formula & system & functional & remark & result \\
\hline
reaction Si2* → 2 Si* on Ni-terminated δ-Ni2Si(100) (axes b < a < c) & - & rev-vdW-DF2 & the saddle has no imaginary mode on a rigid slab & breaking Si–Si bond length in the transition state 4.20 Å; net QTAIM charge on the adsorbate in the transition state 0.60 e; zero-point vibrational energy correction to the forward reaction barrier -0.01 eV \\
polar orthorhombic (Pca21) ZrO2 with Y on 6.25% of the cation sites and Nb on 6.25% of the cation sites & (001) film at 0% biaxial strain, one quasi-random Zr28Y2Nb2O64 cell, uniform polarization reversal with the polar and spacer layers swapping roles & PBEsol & not checked against measurements & polarization switching barrier 33.2 meV per formula unit; energy of the switched state referenced to the as-built state, dopants staying on the same sites -1.5 meV per formula unit; switched charge density along c divided by two (P$_{s}$) 53.9 μC/cm² \\
diamond (C) & substitutional vanadium atom, lowest-energy configuration for each charge state & HSE06 & - & ΔV$_{rel}$ (q = -1, E$_{F}$ = E$_{V}$) 11.3 Å³; relaxation volume (charge state -1, electron reservoir at the CBM) 10.4 Å³; slope of defect formation energy vs. (001) biaxial tensile strain, charge state -1, Fermi level at VBM -583 meV/%; ∂E$_{form}$/∂ε for [110] uniaxial loading with free lateral relaxation, tensile strain positive, charge -1, Fermi energy at the VBM -289 meV/% \\
Y-doped wurtzite GaN with Y on 8.33% of cation sites & (0001) film, -2% biaxial strain, Ga$_{44}$Y$_{4}$N$_{48}$ SQS cell, homogeneous polarization switching via the h-BN-like structure & r2SCAN & - & switched charge density along c divided by two (P$_{s}$) 135.4 μC/cm² \\